DFT results

According to transition-state theory on r2SCAN+rVV10, the reaction [C8H17O3P]H* + RuO4 → [C8H17O3P]ORuO2(OH)* at a full inhibitor layer of octylphosphonic acid (bound by OctPO3H2 + OH* → PC8H18O3* + H2O; 4.1 per nm²), less one molecule per cell, on a-SiO₂ (4.1 OH/nm²) (1.45 nm² surface unit cell, gas-phase pressure of 10 Pa) (remark: not checked against measurements; an unconfirmed saddle; one patch of a glass that a learned potential made; the reference layer relaxed to a lower form; the slab has a lower form; with estimated vibrations) has a log10 of net reaction events per site per second at 150 °C, disregarding competing reactions of -7.5, a log10 of net reaction events per site per second at 250 °C, disregarding competing reactions of -5.9 and a log10 of net reaction events per site per second at 350 °C, disregarding competing reactions of -4.9.

According to PBEsol at r2SCAN's lattice, a B-vacancy complex (B_Si–V_Si) in Si (charge state -1, C_3v symmetry) (remark: the ground state's spin is unsure) has an average B–Si bond length (3 bonds of the defect B, 64-site supercell) of 2.029 Å.

According to ωB97M-V/SMD//B3LYP-D4, Ge-H oxidation of GeH(GeH₃)₂-H (Ge cluster model) by H₂O₂(aq) (single-step oxidation in 1 M etchant, 4 extra water molecules treated explicitly) (remark: this method missed its lab check) has a ΔE_el(separated reactants → reactant complex) of -23.5 kJ mol⁻¹ and an electronic energy of the exit-channel complex relative to the separated-reactant asymptote of -395.9 kJ mol⁻¹.

At the PBE0-D4//rev-vdW-DF2 level, solid Ti2(C6H15NSi)2(NMe2)4 (C6H15NSi has SMILES CC(C)(C)[Si](C)(C)[N-2]) (molecular crystal, space group P21/c, 2 formula units per primitive cell) (remark: the same calculation in rev-vdW-DF2 missed its lab check on differences between like compounds; melting and decomposition are ignored; this method overstates metal-organics' vapor pressures, on average over tenfold) shows a base-10 logarithm of the vapor pressure in Pa at 25 °C of -1.4, a base-10 logarithm of the vapor pressure in Pa at 125 °C of 3.7, a base-10 logarithm of the vapor pressure in Pa at 175 °C of 5.4, a base-10 logarithm of the vapor pressure in Pa at 225 °C of 6.8 and a T_subl at p_sat = 1 Torr of 360 K.

At the RPBE//rev-vdW-DF2 level, N(CH3)2 adsorbed on N-terminated ε-TaN(10-11) (remark: the same calculation in rev-vdW-DF2 missed its lab check) shows a formation energy relative to CH₄(g), NH₃(g) and H₂(g) of 1.12 eV.

According to DFT (r2SCAN), columnar-ordered Sc-substituted wurtzite GaN (Sc on 16.7% of cation sites, filled columns parallel to the c axis) (unstrained single-domain Ga₄₀Sc₈N₄₈ supercell) (remark: the same calculation in r2SCAN+rVV10 missed its lab check) has a d33 piezoelectric coefficient of 5.1 pm/V, a d31 piezoelectric coefficient of -2.2 pm/V, a d15 piezoelectric coefficient of -3.1 pm/V and an effective piezoelectric coefficient d33,f of a clamped film along c of 3.58 pm/V.

At the r2SCAN ΔSCF on r2SCAN+rVV10 geometries level, an N atom (in C9H17HfN2; bonded to 2 C and Hf, and to Mo of the surface) of reacted HfCp(NMe2)3 (split into C9H17HfN2 (on Mo and O) and C2H6N (on Mo)) on Mo(110) slab with a p(2×1) array of O adatoms in threefold-coordinated hollows (½ monolayer) (areal coverage of 0.89 per square nanometer) (remark: its lab check passed, but had no case like this; other products may be lower) shows a N 1s core-level binding energy relative to E_F (calibrated against one experimental peak) of 398.16 eV.

According to HSE06 on r2SCAN geometries, an O atom (bonded to 3 Ga; 2.98 Å from the defect) at an O vacancy (charge 0; the missing O was bonded to 1 In, 1 Ga and 2 Zn; nearest metals Ga at 1.6 Å, Zn at 1.8 Å, In at 2.2 Å, Zn at 2.6 Å and Ga at 3.5 Å) in low-density a-InGaZnO₄ model with ρ = 5.53 g·cm⁻³ (remark: such values missed their lab check; a learned potential made the glass) has a ¹⁷O QCC (C_Q) of 5.40 MHz.

According to hybrid DFT (HSE06), O on the N site paired with a N monovacancy (O_N–V_N) in AlN (charge +1, spin 1/2, about Cs symmetry, nucleus: Al with 3 N at 1.85 to 1.86 Å and 1 O at 1.90 Å, 3.19 Å from the atom with the most spin) has a ²⁷Al quadrupolar coupling constant of 14.2 MHz, a quadrupolar asymmetry parameter η_Q of 0.08, an integrated spin magnetization in the atom's Voronoi volume of 0.006 electrons, a site-projected net spin of s character (PAW sphere) of 0.001 electrons, a net p-electron spin within the atom's projector augmented-wave sphere of 0.003 electrons and a d contribution to the site's PAW-sphere spin magnetisation of 0.001 electrons.

According to LC-ωPBE-D3(BJ)/SMD//B3LYP-D4 with no outer waters and a literature proton hydration energy, the aqueous half-reaction [Mn(HO2)2(H2O)4]⁺ + e⁻ ⇌ [Mn(HO2)2(H2O)4] (ligand, in any protonation state: peroxide) (remark: the same calculation in ωB97M-V/SMD missed its lab check; the method's mean absolute error on like measurements is 0.44 V) has a standard potential E° vs. SHE of 0.30 V.

According to r2SCAN with spin–orbit coupling + Boltzmann transport with a constant mean free path, antiperovskite Y₃TlC (after r2SCAN structural relaxation) (remark: the same calculation in r2SCAN missed its lab check; its Fermi surface is small, so slight doping could change this greatly) has an ordinary Hall effect (OHE) coefficient at 295 K (weak field, negative for electrons) of -174 ×10⁻¹⁰ m³/C.

At the r2SCAN-D4/SMD//B3LYP-D4 level, the aqueous cleavage of the Ga-As bond of GaCl2(H2O)-AsH2 (a cluster model of GaAs) by water (3 further explicit waters, in pure water, hydrolysis) (remark: this method missed its lab check; the change with temperature is unreliable; the metal has fewer neighbors than in many solids, so may react far more easily than its film; the metal may hold too few waters; ωB97M-V's barriers on metals are below measured ones) shows a decadic logarithm of the Eyring–Polanyi rate per bond in s⁻¹ at 80 °C in neat water of 4.8 and a decadic logarithm of the Eyring–Polanyi rate per bond in s⁻¹ at 160 °C in neat water of 4.8.

According to PBE0-D3(BJ)//ωB97X-D3(BJ), e + Ru(CO)₃(NH₃) → CO + Ru(CO)₂(NH₃)+ + 2e (dissociative ionization, gas phase) (remark: not checked against measurements) has a thermodynamic threshold energy at 0 K of 8.39 eV.

At the LDA on PBEsol geometries level, randomly placed Al atoms on Ru sites in Ru in P6₃/mmc, hexagonal (concentration of 6.2 per 100 host sites) shows a N(E_F) of 0.81 states/(eV atom).

According to r2SCAN on r2SCAN+rVV10 geometries, Al_Hf at the head-to-tail 90° (011) DW in o-HfO₂ (Pca21) (twin wall (a,b,c) → (a,c,b), defect of charge -1 at fractional coordinates (0, 0, 0) of the nonpolar parent phase, one per 74 Å² of wall, no oxygen leaves its cation tetrahedron as the wall moves) (remark: not checked against measurements; the periodic cell distorts the wall's potential step; the wall slides freely from some places; uncorrected for its images' field, which can attract the wall) has a domain-wall step barrier through the defect, easier direction of 0.001 eV, an activation energy for the domain wall to step through the defect (harder direction) of 0.226 eV, an overall DW propagation barrier across the defect site (easier direction) of 0.359 eV and a highest overall energy barrier for domain-wall motion past the defect in the harder direction of 0.387 eV.

At the a collision-limit estimate on PBE0-D3(BJ) with Lindemann falloff level, the gas-phase reaction Ir(CH2CHCHCH2)Cp → Ir(CH2CHCHCH2) + Cp (remark: not checked against measurements) shows a log10 of an upper bound on the rate constant in s⁻¹ at 300 °C, in 100 Pa of N₂ of -26.3.

According to DFT (r2SCAN), interstitial H near the interface of nitrided SiO2 on 4H-SiC(11-20) (1.5 Å into the 4H-SiC from interface 2, bonded to 1 N at charge +1, bonded to 2 Si at charge -1) (remark: one site in one model; its depth differs with its charge; the same calculation in HSE06 missed its lab check) has an ε(+1/-1) − E_VBM, 4H-SiC of 1.61 eV.

At the r2SCAN ΔSCF level, an In atom (with a share of the trapped electrons; neighbours O at 2.04, 2.18, 2.19 and 2.50 Å; nearest metal Ga at 2.94 Å; 4.62 Å from the defect) at an O vacancy holding one H (charge -1; as H on metal; the missing O was bonded to 2 In and 2 Ga; nearest metals In at 2.0 Å, In at 2.3 Å, Ga at 2.3 Å, Ga at 2.3 Å and In at 2.9 Å) in amorphous In-Ga-Zn-O (In:Ga:Zn = 3:2:1) (remark: not checked against measurements; a learned potential made the glass; it may ionize in a larger cell; metals trap two of the electrons, and in HSE06 such forms are almost never as stable as charge +1; without the cell's charged background, about 0.2 eV higher per unit of positive charge) shows an E_B(In 3d) − ⟨E_B(In 3d, defect-free film)⟩ of -0.92 eV.

According to rev-vdW-DF2 on r2SCAN+rVV10 geometries, one Ar atom in vitreous Al₂O₃ (remark: not checked against measurements; a learned potential made the glass; in some cells counted from a lower form of the glass) has a median over 5 cells of the minimum solution energy (relative to the free gas, negative if bound) of 1.19 eV.

At the scalar-relativistic CCSD(T) level, the nickel–indium neutral-atom pair in isolation (lowest state identified, atoms colliding head-on, vs. initial relative kinetic energy) (remark: not checked against measurements) shows a minimum approach distance at an energy of 1 eV of 1.888 Å, a minimum approach distance at an energy of 3 eV of 1.772 Å, a minimum approach distance at an energy of 10 eV of 1.576 Å, a minimum approach distance at an energy of 30 eV of 1.356 Å, a minimum approach distance at an energy of 100 eV of 1.097 Å and a minimum approach distance at an energy of 300 eV of 0.853 Å.

At the r2SCAN (VASP) level, Ti on Si's site at the intrinsic stacking fault on (111) in SiC in F-43m, cubic (q = 0, with respect to the same defect in the bulk) (remark: not checked against measurements) shows a site energy ΔE in a hexagonal (h) stacking environment, 0.3 Å from the centre of the planar defect towards the cation-terminated face of -0.096 eV, a relative defect energy ΔE at a hexagonal (h) site 2.2 Å from the fault mid-plane towards the anion-polar face of -0.004 eV, a relative energy of the site with local cubic stacking 2.8 Å from the fault midplane on the cation-face side of -0.100 eV, a segregation energy E_seg (negative if favorable) in locally cubic stacking, 4.7 Å from the fault center on the anion-face side of 0.002 eV and a segregation energy E_seg (negative if favorable) in locally cubic stacking, 12.3 Å from the fault center on the anion-face side of 0.000 eV.

According to r2SCAN+rVV10 with HSE06 band edges, interstitial Cu in ZnTe in F-43m (in the growth that favours it most, with chemical potentials relative to the elements of 0 eV for Cu) (remark: a lower state may be missing; not checked against measurements) has a defect formation energy at the valence band maximum (q = +1) of 0.42 eV, a defect formation energy at the valence band maximum (q = 0) of 2.27 eV and an energy of defect formation with the Fermi level at the gap centre of 1.58 eV.

According to r2SCAN+rVV10, a neutral As atom on Ge's site in clean Ge(001)-(2×1) surface, ε_xx = ε_yy = −3.0% (1.20 nm² simulation cell) (remark: this method missed its lab check) has an E_seg(9→1), top layer, negative = favourable of -1.40 eV, a layer-9-to-layer-2 segregation energy, negative values favour segregation of -0.55 eV, an E_seg, 9th → 3rd layer, between dimer rows (negative if favorable) of -0.22 eV, a segregation energy from the ninth to the third atomic layer (under a dimer row), negative if favourable of -0.53 eV, a segregation energy to the 4th atomic layer from the 9th, between the dimer rows (negative = energetically favored) of -0.24 eV and a ΔE_seg (L9 → L4, sub-dimer-row site), <0 favourable of -0.45 eV.

According to DD-RSH-CAM, a P interstitial (Pᵢ) in cristobalite-like GeSe₂ in I-42d, tetragonal (remark: a lower state may be missing; this method missed its lab check on levels) has a zero-phonon line (ZPL) for electron capture at q = 0 of 1.54 eV, a Franck–Condon shift for electron capture at charge 0 of 0.71 eV, a ⟨ħω⟩ (e⁻ capture, initial q = 0) of 12 meV, a lower bound to the Huang-Rhys S factor for electron capture at a centre in charge state 0 of 59.2, a classical barrier for electron capture by multiphonon emission at a center of charge 0 of 0.24 eV and a free-to-bound emission peak (radiative electron capture, initial q = 0) of 0.82 eV.